## La4Si2O7S3 (I4_1/amd)
DFT (r2SCAN) results
remark: with a line 81% as strong at 121 cm⁻¹
position of the strongest Raman peak between 120 and 400 cm⁻¹: 341 cm⁻¹

## ferroelectric LN (R3c)
DFT (r2SCAN) results
remark: with a line 81% as strong at 156 cm⁻¹
position of the strongest Raman peak between 120 and 400 cm⁻¹: 253 cm⁻¹

## CaV4O11 (Cmcm), window: 120 400
DFT (r2SCAN) results
position of the strongest Raman peak between 120 and 400 cm⁻¹: 153 cm⁻¹
Raman scattering efficiency of the strongest peak in the 120–400 cm⁻¹ range: 708.2 10⁻⁹ per cm and steradian
differential Raman cross-section per unit volume summed over all non-LO lines between 120 and 400 cm⁻¹: 1604.0 10⁻⁹ per cm and steradian
Raman area ratio A_peak/A_total (strongest peak within 120–400 cm⁻¹ over full spectrum): 23 %
highest zone-centre vibrational wavenumber excluding the longitudinal-optical (LO) shift: 1085 cm⁻¹

## Cs2GeICl3 (Pnma), window: 120 400
r2SCAN+rVV10 results
remark: with a line 98% as strong at 230 cm⁻¹
position of the strongest Raman peak between 120 and 400 cm⁻¹: 199 cm⁻¹

## Te2SO7 (Pmn2_1), window: 120 400
r2SCAN+D4 results
position of the strongest Raman peak between 120 and 400 cm⁻¹: 156 cm⁻¹
Raman scattering efficiency of the strongest peak in the 120–400 cm⁻¹ range: 156.5 10⁻⁹ per cm and steradian
differential Raman cross-section per unit volume summed over all non-LO lines between 120 and 400 cm⁻¹: 644.9 10⁻⁹ per cm and steradian
Raman area ratio A_peak/A_total (strongest peak within 120–400 cm⁻¹ over full spectrum): 7 %
highest zone-centre vibrational wavenumber excluding the longitudinal-optical (LO) shift: 1181 cm⁻¹

## Si(SeO3)2 (Pa-3), window: 120 400
r2SCAN+rVV10 results
position of the strongest Raman peak between 120 and 400 cm⁻¹: 272 cm⁻¹
Raman scattering efficiency of the strongest peak in the 120–400 cm⁻¹ range: 55.6 10⁻⁹ per cm and steradian
differential Raman cross-section per unit volume summed over all non-LO lines between 120 and 400 cm⁻¹: 109.4 10⁻⁹ per cm and steradian
Raman area ratio A_peak/A_total (strongest peak within 120–400 cm⁻¹ over full spectrum): 6 %
highest zone-centre vibrational wavenumber excluding the longitudinal-optical (LO) shift: 900 cm⁻¹

## yttrium molybdate (R-3c), window: 120 400
DFT (r2SCAN) results
remark: with a line 66% as strong at 318 cm⁻¹
position of the strongest Raman peak between 120 and 400 cm⁻¹: 354 cm⁻¹